## niobium cluster of 2 atoms on Ru(0001) precovered with a complete H layer in fcc threefold hollows, lowest-energy geometry found, no chemical reaction with the support
DFT-PBEsol results
remark: the same calculation in r2SCAN+rVV10 missed its lab check; rests on an intact structure that is metastable against reacting with the surface; the program warned about an electronic state
binding energy per atom against free atoms (positive if bound): 5.89 eV

## a 2-atom Sb cluster on bare Ge(100), with buckled dimers (p(2×2)), lowest form found, unreacted with the surface
HSE06+D3(BJ)//r²SCAN+rVV10 results
remark: the same calculation in r2SCAN+rVV10 missed its lab check
binding energy per atom against free atoms (positive if bound): 3.33 eV

## a 5-atom Nb cluster on Si(111), with one CH3 on each top Si atom, lowest form found, unreacted with the surface
DFT-PBEsol results
remark: the same calculation in r2SCAN+rVV10 missed its lab check; may include a change of the surface itself; rests on an intact structure that is metastable against reacting with the surface; the program warned about an electronic state; a cluster changed between flat and heaped in this method; the flat form isn't level
binding energy per atom against free atoms (positive if bound): 4.58 eV

## Sb_n cluster (n = 2) on a 4H-SiC(0001) slab with all top Si atoms singly H-terminated, lowest-energy geometry found, no chemical reaction with the support
DFT-PBEsol results
remark: the same calculation in r2SCAN+rVV10 missed its lab check
binding energy per atom against free atoms (positive if bound): 1.78 eV

## Bi_4/1T-SnS2 (monolayer), lowest-energy geometry found, no chemical reaction with the support
DFT-PBEsol results
remark: the same calculation in r2SCAN+rVV10 missed its lab check
binding energy per atom against free atoms (positive if bound): 2.49 eV
energy to split into adsorbed clusters of 2 and 2 atoms: 2.40 eV

## a 6-atom Mn cluster on monolayer 1T-PtSe2, lowest form found, unreacted with the surface
r²SCAN+rVV10 results
remark: this method missed its lab check; rests on an intact structure that is metastable against reacting with the surface
binding energy per atom against free atoms (positive if bound): 2.19 eV
energy to split into adsorbed clusters of 4 and 2 atoms: 0.68 eV
energy to split into adsorbed clusters of 3 and 3 atoms: 2.70 eV

## Nb_6 cluster on the clean m-HfO2(-111) surface, lowest-energy geometry found, no chemical reaction with the support
DFT-PBEsol results
remark: the same calculation in r2SCAN+rVV10 missed its lab check; the program warned about an electronic state
binding energy per atom against free atoms (positive if bound): 5.83 eV

## Mn_n cluster (n = 5) on silylated α-cristobalite SiO2(101) (OSiMe3 coverage 2.4 nm⁻², OH coverage 2.4 nm⁻²), lowest-energy geometry found, no chemical reaction with the support
r²SCAN+rVV10 results
remark: this method missed its lab check; may include a change of the surface itself; an atom lies within the surface; rests on an intact structure that is metastable against reacting with the surface
binding energy per atom against free atoms (positive if bound): 1.39 eV
energy to split into adsorbed clusters of 3 and 2 atoms: 2.75 eV

## 5-atom Nb nucleus on a substrate-free MoS2 monolayer with one S vacancy for every 16 top S sites, lowest-energy geometry found, no chemical reaction with the support
rev-vdW-DF2 results
remark: the same calculation in r2SCAN+rVV10 missed its lab check; rests on an intact structure that is metastable against reacting with the surface; the program warned about an electronic state
binding energy per atom against free atoms (positive if bound): 5.50 eV

## 3-atom tin cluster on the (111) surface of iridium, lowest-energy geometry found, no chemical reaction with the support
DFT-PBEsol results
remark: the same calculation in r2SCAN+rVV10 missed its lab check; the program warned about an electronic state
binding energy per atom against free atoms (positive if bound): 5.02 eV